(010)-oriented GeTe2 surface [Fdd2, No. 43]
functional: r2SCAN+rVV10
electron affinity (semilocal DFT): 4.49 eV
ionisation potential from a semi-local functional: 5.29 eV

(110)-oriented SnBe2GeP4 surface [I-4, No. 82]
functional: r2SCAN+rVV10
remark: about 0.6 eV less on a face of like energy
electron affinity (semilocal DFT): 4.34 eV
ionisation potential from a semi-local functional: 5.47 eV

(100)-oriented SnHgAg2Te2Se2 surface [C2, No. 5]
functional: r2SCAN+rVV10
electron affinity (semilocal DFT): 4.85 eV
ionisation potential from a semi-local functional: 4.97 eV

(110)-oriented ordered Sc0.5Ga0.5N surface [Pmc2_1, No. 26]
functional: DFT-r2SCAN
electron affinity (semilocal DFT): 1.89 eV
ionisation potential from a semi-local functional: 4.78 eV

(101)-oriented GaSrH5 surface [Pnma, No. 62]
functional: DFT-r2SCAN
electron affinity (semilocal DFT): 2.04 eV
ionisation potential from a semi-local functional: 5.96 eV

(110)-oriented chalcopyrite BeSiAs2 surface [I-42d, No. 122]
functional: r2SCAN+rVV10
electron affinity (semilocal DFT): 4.10 eV
ionisation potential from a semi-local functional: 5.37 eV

Rb3YF6 [Fm-3m], (110) surface
functional: r2SCAN+rVV10
remark: a learned potential puts a cut that couldn't be used 0.07 J/m² lower; the crystal distorts in a learned potential
electron affinity (semilocal DFT): 1.23 eV
ionisation potential from a semi-local functional: 7.81 eV

(10-11)-oriented Mn2SrF6 surface [P-31m, No. 162]
functional: r2SCAN+U+rVV10
electron affinity (semilocal DFT): 2.51 eV
ionisation potential from a semi-local functional: 5.85 eV

MgScAlO4 [R3m], (11-20) surface
functional: r2SCAN+rVV10
electron affinity (semilocal DFT): 0.86 eV
ionisation potential from a semi-local functional: 5.94 eV

(111)-oriented Cs3CoN6O12 surface [Fm-3, No. 202]
functional: r2SCAN+rVV10
remark: about 1.6 eV more on a face of like energy
electron affinity (semilocal DFT): 2.28 eV
ionisation potential from a semi-local functional: 5.42 eV

marshite (CuI), (100) surface
functional: r2SCAN+rVV10
remark: about 0.4 eV less on a face of like energy
electron affinity (semilocal DFT): 3.52 eV
ionisation potential from a semi-local functional: 5.19 eV
lab value: CuI (F-43m): electron affinity 3 eV, ionisation energy 6 eV (photoemission threshold)

(100)-oriented Al2MgO4 spinel surface
functional: r2SCAN+rVV10
electron affinity (semilocal DFT): 0.48 eV
ionisation potential from a semi-local functional: 6.66 eV